DFT results

According to rVV10, Pb3Zn2Se5 (R3m) (remark: without LO-TO splitting) has a highest optical phonon frequency at Γ of 225 1/cm. At the DFT-LDA level, O1-nickel(IV) oxide (#164) (applied [1-100]–[0001] shear of +2.4%) (remark: doubtful: it relaxed to a cell whose proportions differ from the given one's by over 8%; without LO-TO splitting) shows a highest optical phonon frequency at Γ of 659 1/cm. At the PET-OMAD-S (machine-learned potential) level, L10 NbIr (ε_[100] = -1%, uniaxial) (remark: without LO-TO splitting) shows a highest optical phonon frequency at Γ of 208 1/cm. According to HSE06 hybrid DFT, trigonal VCr2SiC4 (#156) (remark: without LO-TO splitting) has a highest optical phonon frequency at Γ of 786 1/cm. At the r2SCAN meta-GGA level, monoclinic HgN6 (#5) (in the unit cell of ZnN6) (remark: without LO-TO splitting) shows a highest optical phonon frequency at Γ of 2192 1/cm. According to rVV10, VSnS3Se (Pm) (remark: without LO-TO splitting) has a highest optical phonon frequency at Γ of 313 1/cm. At the GGA-PBEsol level, Rb2GaF5 (P4/mmm) (remark: without LO-TO splitting) shows a highest optical phonon frequency at Γ of 501 1/cm. At the r2SCAN meta-GGA level, monoclinic Cu5Sb (#12) (remark: without LO-TO splitting) shows a highest optical phonon frequency at Γ of 222 1/cm.